DFT results

With r²SCANh, we obtain for orthorhombic BaZnCl$_{4}$ (Pnna, orthorhombic) (remark: without LO-TO splitting) a top optical phonon of 304 cm⁻¹.